Calculations on rock salt GaN with Zn on 37.5% of the cation sites and W on 12.5% of the cation sites (stress-free, one quasi-random Ga24Zn18W6N48 cell) with HSE06 on r2SCAN+rVV10 geometries (remark: not checked against measurements) yield a valence-band maximum relative to that of the wurtzite phase, aligned at the anions of -1.12 eV and an E$_{CBM}$ − E$_{CBM}$(wurtzite), aligned at the anions of 0.84 eV.

With ωB97M-V//ωB97X-D3(BJ), we obtain for the ligand-exchange pathway from SnH$_3$(CH$_3$) + AlH$_3$ to SnH$_4$ + AlH$_2$(CH$_3$) in the gas phase (remark: not checked against measurements) an enthalpic barrier at 298 K from infinitely separated reactants along the singlet reaction path of 43.8 kJ mol⁻¹.

Calculations on a knocked-on oxygen atom in IGZO (InGaZnO$_4$) (layered, Ga/Zn-ordered structure, axes b < a < c, bonded to 1 Ga and 3 In, 182-atom cell at 0 K, kicked along [-1 0.76 0.51], 20° from pointing at a bonded neighbour, on a line that passes 0.8 Å from the In atom 2.1 Å ahead, one trajectory after a recoil of 29.7 eV) with r2SCAN molecular dynamics yield a number of surviving Ga vacancies of 0.00, a number of surviving In vacancies of 0.00, a number of surviving O vacancies of 1, a number of surviving Zn vacancies of 0.00, a final N$_{int}$ + N$_{off}$-site + N$_{antisite}$ of 2 and a number of atoms that replaced another atom of the same element of 1.

Calculations on the band of the Hf-O stretch of OH bonded to two Hf (mixed with the Hf-F stretch of F bonded to Hf and W; the higher in wavenumber of 2 such; one mode per cell) at the reacting site after the step O-H* + WF6 → O-WF5* + HF on hydroxylated monoclinic HfO$_2$(-111) with terminal and bridging OH densities of 2.3 and 2.3 nm⁻² respectively (1.3 nm² cell) with r2SCAN+rVV10 (remark: such values missed their lab check in r2SCAN+rVV10; other bonds also changed, which the equation doesn't show; the product may have lower forms; less sure, as it couples to atoms that were held) yield an ω$_{harm}$ of 510 cm⁻¹ and an ω$_{harm}$ (D in place of H) of 494 cm⁻¹.

With PW6B95-D3(BJ)//ωB97X-D3(BJ), we obtain for the gas-phase reaction RuCl4 + HI → RuCl3I + HCl (remark: the same calculation in ωB97M-V missed its lab check on transition metals' reaction enthalpies; a ground state's spin is unsure) an enthalpy change from reactants to products at 298 K of -42.1 kJ mol⁻¹.

With DFT-r2SCAN, we obtain for Ar interstitial migration in iridium monosilicide (IrSi) (Pnma, No. 62) (on the way Ar takes a site of Si and pushes that atom out, at the highest saddle for diffusion in three dimensions, Ar next to 5 Ir and 4 Si, host Si/Ir displaced off the lattice sites) (remark: rough, from a coarse k-mesh) a defect relaxation volume of 29.1 Å³.

With optB86b-vdW, we obtain for a bilayer of ZrSSe (S-Zr-Se from the bottom) on ZrSe2 in AbC BaC stacking (sites lettered from the bottom, anions in capitals, strained to a common lattice) (remark: not checked against measurements) a valence band edge referenced to the upper vacuum level of -5.712 eV and a CBM vs. vacuum (top surface) of -5.408 eV.

With ωB97X-D3(BJ), we obtain for the ligand exchange V(N(CH$_3$)$_2$)4 + AlH$_3$ → VH(N(CH$_3$)$_2$)3 + AlH$_2$(N(CH$_3$)$_2$) in the gas phase a newly formed V–H bond distance in product 1 of 1.66 angstrom, a V-H Mayer BO (bond formed, product 1) of 0.94, a q_V (Hirshfeld, product 1) of 0.36 e, a newly formed Al–N bond distance in product 2 of 1.77 angstrom, a Mayer's bond order for the new aluminum-nitrogen bond in the second-listed product of 1.20 and an Al Hirshfeld charge (product 2) of 0.49 e.

Calculations on the Cl_O defect in a-In-Ga-O (In/Ga = 1/5) (mean over sites) with HISS (remark: a learned potential made the glass; not checked against measurements) yield an energy of reaction of ½Cl$_2$ with the oxygen vacancy of charge 0 to give a filled site of charge +1 (Fermi level at the bottom of the conduction band, negative if energetically favourable) of -1.46 eV.

Calculations on Ga$_{Si}$ in molybdenum disilicide (MoSi$_2$) (I4/mmm, No. 139) with DFT-r2SCAN yield a q$_{Bader}$(Ga) of 0.13 e, an atomic magnetic moment of gallium of 0 μ_B, a defect relaxation volume of 2.4 Å³, a closest Ga-Si contact of 2.59 angstrom and a closest Ga-Mo contact of 2.64 angstrom.

With harmonic transition-state theory on rev-vdW-DF2, we obtain for the reaction OH* → H* + O* on Si-terminated Mo3Si(110) precovered with 17.7 Si per nm² (1.35 nm² cell) (remark: this method missed its lab check on clean surfaces' barriers; the search may have missed a lower arrangement of the layer; the barrier may be too low, as DFT didn't follow the whole path) a base-10 logarithm of the forward reaction rate constant in s⁻¹ at 200 °C of 4.8, a base-10 logarithm of the forward reaction rate constant in s⁻¹ at 300 °C of 6.2 and a base-10 logarithm of the forward reaction rate constant in s⁻¹ at 400 °C of 7.1.

With HSE06 on r2SCAN geometries, we obtain for an O atom (bonded to 1 In, 1 Ga and 2 Zn; 3.74 Å from the defect) at interstitial H (charge +1; as a hydroxyl; nearest metals Ga at 2.5 Å, Ga at 2.5 Å, Ga at 3.3 Å, Zn at 3.4 Å and Ga at 3.5 Å) in amorphous 1:3:2 indium-gallium-zinc oxide (remark: such values missed their lab check; a learned potential made the glass; the sign means little, as η is near 1) a ¹⁷O quadrupolar coupling constant C_Q of -2.10 MHz.